Simulation summary

- ZrSSe, two-dimensional structure, in the unit cell of PtSSe: PBEsol E$_{vac}$ − E$_{CBM}$ 5.29 eV
- Hf$_2$ZrS$_6$, two-dimensional structure, in-plane ε$_{xx}$ = ε$_{yy}$ = -2%: PBE E$_{vac}$ − E$_{CBM}$ 5.29 eV
- Pt2S3Se, sheet: PBEsol (remark: doubtful) E$_{vac}$ − E$_{CBM}$ 4.33 eV
- BiInSe$_3$, two-dimensional structure, in-plane ε$_{xx}$ = ε$_{yy}$ = +1.6%: r2SCAN (remark: doubtful) E$_{vac}$ − E$_{CBM}$ 5.10 eV
- ZrMo$_2$O$_8$, two-dimensional structure, in-plane uniaxial ε = +1.6%, ⊥ shortest lattice translation: PBEsol E$_{vac}$ − E$_{CBM}$ 5.55 eV
- CoCl2, sheet, +2% uniaxial strain in its plane, at right angles to a shortest lattice vector, other dimensions held: PBE E$_{vac}$ − E$_{CBM}$ 5.91 eV
- BaBrI, two-dimensional structure: PBEsol (remark: doubtful) E$_{vac}$ − E$_{CBM}$ 2.72 eV
- InS, two-dimensional structure: PBE+D4 E$_{vac}$ − E$_{CBM}$ 4.76 eV
- BiSbTe$_3$, two-dimensional structure: r2SCAN+D3(BJ) (remark: doubtful) E$_{vac}$ − E$_{CBM}$ 4.22 eV
- GeBi$_2$STe$_3$, two-dimensional structure: HSE06 (remark: doubtful) E$_{vac}$ − E$_{CBM}$ 4.94 eV
- WMoSe$_4$, two-dimensional structure, uniaxial strain of +3.6% in the sheet plane, transverse to the shortest primitive vector, no Poisson relaxation: HSE06 E$_{vac}$ − E$_{CBM}$ 3.80 eV
- Re$_3$Te$_2$Se$_2$Br, two-dimensional structure, in-plane ε$_{xx}$ = ε$_{yy}$ = +0.5%: PBEsol E$_{vac}$ − E$_{CBM}$ 5.04 eV
- GePH$_6$F, two-dimensional structure: r2SCAN (remark: doubtful) E$_{vac}$ − E$_{CBM}$ 2.45 eV
- Sn3Se5S, sheet, +2% biaxial strain in its plane: PBE+D3(BJ) (remark: doubtful) E$_{vac}$ − E$_{CBM}$ 5.38 eV
- SnGeO$_4$, two-dimensional structure: HSE06+D3(BJ) E$_{vac}$ − E$_{CBM}$ 5.25 eV
- Ga$_3$P$_3$H$_2$, two-dimensional structure: PBEsol (remark: doubtful) E$_{vac}$ − E$_{CBM}$ 2.20 eV